Simulation summary

compound & space group & method & magnetic moment per atom [μB/atom] \\
\hline
orthorhombic silica (SiO$_{2}$) & Cmc2$_{1}$ & r²SCAN+rVV10 & 0.00 \\